Simulation summary

monoclinic Ga3AlSbAs3 (Pm, No. 6)
functional: SevenNet-0 (machine-learned potential)
remark: without LO-TO splitting
highest-frequency Γ mode without LO–TO splitting: 307 cm-1